DFT results

compound & space group & case & method & remark & result \\
\hline
Hf3Ti2S4Se6 & - & nanosheet & TASK & - & computed widest gap near the Fermi level 0.715 eV; computed gap between filled and empty levels 0.715 eV \\
monoclinic CsRbTl2I4 & P2/m, no. 10 & - & BEEF-vdW & - & computed widest gap near the Fermi level 3.090 eV; computed gap between filled and empty levels 3.090 eV \\
stannite-type Cu2HgSiTe4 & - & - & HSE06 & - & computed widest gap near the Fermi level 0.824 eV; computed gap between filled and empty levels 0.824 eV \\
BaYAgSSe2 & Cmcm & Bi substituting for Se, 1 in 12 & r2SCAN & doubtful & computed widest gap near the Fermi level 0.775 eV \\